Compound	Case	Method	Remark	log10 of the fraction of gas-phase collisions with the surface that lead to reaction at 300 °C
reaction Ru(PhEt)(chd)* → Ru(cyclo[C(CH2CH2)CHCHCHCHCH])(chd)* + H* on Ru(10-15)	PhEt: ethylbenzene, chd: 1,3-cyclohexadiene	harmonic transition-state theory on r²SCAN+rVV10//rev-vdW-DF2	the same calculation in rev-vdW-DF2 missed its lab check on barriers	0.0